Computed values

Task: estimate the PBEsol result for MoP (molybdenum phosphide) [P-6m2].
Answer: density of states within about 0.2 eV of the Fermi energy 0.388 states/eV per atom, avg. Fermi velocity vF 6.258 10⁵ m/s, orientationally averaged unscreened plasma frequency 5.550 eV, ab-plane unscreened plasma frequency 5.265 eV, Drude ħω_p (c-axis component) 6.081 eV and product of resistivity and electron mean free path, averaged over directions 11.02 10⁻¹⁶ Ω m²

Task: estimate the r2SCAN+rVV10 result for In4Al3NP6 [R3m].
Answer: atomic volume 21.8 A^3/atom

Task: estimate the r2SCAN result for Li4OBr2 [I4/mmm] (uniaxial strain ε = +2.25% along [110]).
Answer: strain energy Es 1.515 meV/atom and uniaxial tensile stress (negative in compression) 1.422 GPa

Task: estimate the r2SCAN result for Cd3Zn4Se7 [R3m] (biaxial ε∥ = -2%, (0001) plane).
Answer: strain energy Es 6.679 meV/atom and mean in-plane stress (negative in compression) -2.168 GPa

Task: estimate the BEEF-vdW result for Nb2PdNiZn2In2 [P-4m2].
Answer: formation energy from the elements 0.02 eV/atom

Task: estimate the PET-OMAD-S (machine-learned potential) result for MgCaScIn [F-43m] (remark: without LO-TO splitting).
Answer: highest-frequency Γ mode without LO–TO splitting 225 cm^-1

Q: What does r2SCAN+rVV10 give for BaPd2Ge [R-3m]?
A: The atomic volume is 23.1 A^3/atom.

Task: estimate the r2SCAN result for Zr6AlO [R-3].
Answer: basal-plane ρe-ph at room temperature 133.7 uOhm cm, phonon-limited resistivity along the c axis at room temperature 74.88 uOhm cm, electron-phonon interaction constant lambda 0.600 and mean free path le of conduction electrons at room temperature 1.881 nm